## amorphous InGaZnO_x (In/Ga/Zn molar ratio 3/2/1), Zn atom (bonded to 3 O and 1 H; to 4 O without the defect; 1.62 Å from the defect) at an O vacancy holding one H (charge +1; as H on metal; the missing O was bonded to 1 In, 1 Ga and 2 Zn; nearest metals Ga at 1.9 Å, Zn at 2.3 Å, In at 2.5 Å, Zn at 2.6 Å and Ga at 3.2 Å)
HSE06 on r2SCAN geometries results
remark: such values missed their lab check; a learned potential made the glass; includes a lasting rearrangement of the glass; the sign means little, as η is near 1
quadrupole coupling C_Q of ⁶⁷Zn: 18.8 MHz